## CdTe, uniaxial [110] strain of -1.6%
DFT (r2SCAN) results
E_strained − E_unstrained: 1.146 meV per atom
uniaxial stress (+ tensile, − compressive): -0.650 GPa

## gray Se, (10-10) in-plane biaxial strain of -1.5%
rVV10 results
E_strained − E_unstrained: 2.075 meV per atom
average in-plane normal stress (+ tensile, − compressive): -0.823 GPa

## NiAs-type NbS, uniaxial [1-100] strain of +2%
MACE-MPA-0 (machine-learned potential) results
E_strained − E_unstrained: 2.831 meV per atom
uniaxial stress (+ tensile, − compressive): 2.954 GPa

## Tl2HgSiSe4 [I-42m], (100) in-plane biaxial strain of +3%
DFT-PBEsol results
E_strained − E_unstrained: 8.019 meV per atom
average in-plane normal stress (+ tensile, − compressive): 1.579 GPa